Calculated properties

Q: What does LDA give for ScCo2Sn (Pm-3m) (remark: doubtful)?
A: The shear modulus (Hill average) is 63.76 GPa, the Young's modulus (Hill average) is 166.1 GPa, the highest zone-centre vibration of the computed cell is 306.4 cm⁻¹, the magnetocrystalline anisotropy (positive for an easy axis) is 0.000 meV/atom, the magnetocrystalline anisotropy per volume (positive for an easy axis) is 0.000 MJ/m³ and the orbital moment of the most magnetic element is 0.023 μB.

Q: What does PET-OMat-S (machine-learned potential) give for FeCo4Pd (P6/mmm, hexagonal)?
A: The shear modulus (Hill average) is 64.42 GPa, the Young's modulus (Hill average) is 172.1 GPa, the elastic constant C11 is 305.4 GPa, the elastic constant C12 is 142.5 GPa, the elastic constant C13 is 94.07 GPa and the elastic constant C33 is 305.3 GPa.

Task: estimate the MACE-MPA-0 (machine-learned potential) result for BaCaZnBi2 (Cmc2_1, orthorhombic).
Answer: shear modulus (Hill average) 17.09 GPa, Young's modulus (Hill average) 43.00 GPa, Poisson's ratio (Hill average) 0.258, longitudinal speed of sound in a polycrystal 2.843 km/s, transverse speed of sound in a polycrystal 1.623 km/s and elastic Debye temperature 166.0 K

Task: estimate the SevenNet-0 (machine-learned potential) result for Ca2ZrO2Se2 (I4/mmm).
Answer: shear modulus (Hill average) 43.35 GPa, Young's modulus (Hill average) 110.6 GPa, elastic constant C11 205.1 GPa, elastic constant C12 68.58 GPa, elastic constant C13 35.24 GPa and elastic constant C33 103.5 GPa